Simulation summary

Tl2FeSnTe4 [I-42m]
functional: PBEsol
net spin moment: 0.00 Bohr magnetons per atom

FePdNi2N [P4/mmm]
functional: PBEsol+SOC
net spin moment: 0.76 Bohr magnetons per atom

PuCoC₂ [Amm2], (001) plane strained biaxially by +1.5%
functional: PBEsol+SOC
net spin moment: 1.07 Bohr magnetons per atom

CaIrO3-type ferric oxide, (010) plane strained biaxially by +1.2%
functional: PBEsol
net spin moment: 1.20 Bohr magnetons per atom
observed: unstrained Fe2O3 (γ, Fd-3m): saturation moment per atom 0.46 μB (extrapolated to 0 K)

CrHf₂NbN₄ [I4̄m2], keeping the CrTi₂NbN₄ lattice
functional: PBEsol
net spin moment: 0.30 Bohr magnetons per atom

Mn₂HfMoO₈ [Cmmm]
functional: PBEsol+SOC
net spin moment: 0.44 Bohr magnetons per atom

Fe₄CoAl₂ [R3̄m], 6 GPa
functional: PBEsol
net spin moment: 1.02 Bohr magnetons per atom

Cs₂CrClBr₅ [I4mm]
functional: rev-vdW-DF2+U
net spin moment: 0.30 Bohr magnetons per atom

Ag2MoBr6 [R-3], -0.5% uniaxial strain along [11-20]
functional: LDA
net spin moment: 0.22 Bohr magnetons per atom

MnCu₄ZnAlGa [P4/mmm], keeping the MnCu₄ZnInGa lattice
functional: LDA
net spin moment: 0.40 Bohr magnetons per atom

CuAl2-type iron distannide
functional: r2SCAN+rVV10
net spin moment: 0.64 Bohr magnetons per atom

Cd₅CuO₆ [P31m]
functional: TASK
net spin moment: 0.08 Bohr magnetons per atom

Ba₄NiAgO₈ [Cmmm], +2% [100] uniaxial strain
functional: r2SCAN-L
net spin moment: 0.05 Bohr magnetons per atom

NpRh2Ge2 [I4/mmm], +1.5% biaxial strain in the (110) plane
functional: r2SCAN+SOC
net spin moment: 0.83 Bohr magnetons per atom

ZrTa₂Fe₃ [P4/mmm]
functional: OFR2
net spin moment: 0.35 Bohr magnetons per atom

NiAu [R3̄m]
functional: PBEsol
net spin moment: 0.20 Bohr magnetons per atom

FeCo₂Ni [P2/m]
functional: SCAN+rVV10
net spin moment: 1.76 Bohr magnetons per atom

MgNbCo2 [Fm-3m]
functional: WC
net spin moment: 0.24 Bohr magnetons per atom

wurtz-kesterite Ag₂FeSiS₄, spin spiral with a rotation angle of 90°
functional: PBEsol
net spin moment: 0.00 Bohr magnetons per atom

Na₂InFeO₄ [P2/m]
functional: PBEsol
net spin moment: 0.00 Bohr magnetons per atom

Cu₂NiO₂ [C2/c], collinear uudd ordering
functional: PBEsol+SOC
net spin moment: 0.00 Bohr magnetons per atom

Ag2CoI4 [P-42m], spins 120° spiral
functional: PBEsol
net spin moment: 0.00 Bohr magnetons per atom

VPt₂S₂Se₄ [P3m1], collinear AFM, moments changing sign from one (0001) plane to the next
functional: HSE06+D3(BJ)
net spin moment: 0.00 Bohr magnetons per atom

C₁₀H₆Cl₂CuI₄N₂ [P1̄]
functional: rVV10
net spin moment: 0.04 Bohr magnetons per atom

MoRuCoAl [Pmmm]
functional: LDA
net spin moment: 0.35 Bohr magnetons per atom

Ru5Co2 [C2/m], spins 120° spiral
functional: r2SCAN
net spin moment: 0.00 Bohr magnetons per atom

Ta₅Fe₄Cu [P4/mmm]
functional: r2SCAN
net spin moment: 0.41 Bohr magnetons per atom

CuAgIrBr6 [R3], -2.4% biaxial strain in the (0001) plane
functional: LDA
remark: doubtful: the smearing may have much effect on the result
net spin moment: 0.07 Bohr magnetons per atom

CrNiGe [P6₃/mmc]
functional: r2SCAN
remark: not the ground state
net spin moment: 1.11 Bohr magnetons per atom

Co8Ge [I4/mmm]
functional: LDA
net spin moment: 1.17 Bohr magnetons per atom

Mn2C [Pnnm]
functional: WC
net spin moment: 0.92 Bohr magnetons per atom

Mn₃FeHg₂Al₂ [Fmmm], keeping the Mn₃FeZn₂Al₂ lattice
functional: r2SCAN
net spin moment: 1.40 Bohr magnetons per atom